Simulation summary

| Crystal | Symmetry | Case | Functional | Remark | Result |
|---|---|---|---|---|---|
| ruthenium (Ru) | Fm3̄m | Ga on Ru's site at the coherent twin boundary on (111) | RPBE on r²SCAN geometries | not checked against measurements; the reference site may not be converged | segregation energy (on the site nearest the fault plane, negative if bound) 0.149 eV; segregation energy (on the lowest site near the fault, negative if bound) -0.056 eV |
| silicon carbide (SiC) | P6₃mc | Ge on Si's site at the single Shockley stacking fault (3,1) on (0001), 4H, Zhdanov sequence towards the Si face, q = 0 | r²SCAN (VASP) | not checked against measurements | segregation energy (on the site nearest the fault plane, negative if bound, from the bulk's hexagonal site) 0.020 eV; segregation energy (on the lowest site near the fault, negative if bound, from the bulk's hexagonal site) 0.001 eV |